Simulation summary

## amorphous HfO<sub>2</sub> with 6.7 OH per nm², then with OH replaced by Cl at 5.0 per nm², recoil ejection of Cl from the surface, Cl knocked outward at 0° to the surface normal, starting 2.01 Å below the highest atom, 3 Cl-Hf bonds to the substrate, 1.19 nm² supercell at 0 K
RPBE on r2SCAN geometries results
remark: not checked against measurements; a learned potential made the glass
unrelaxed removal energy of neutral Cl (all atoms fixed): 4.98 eV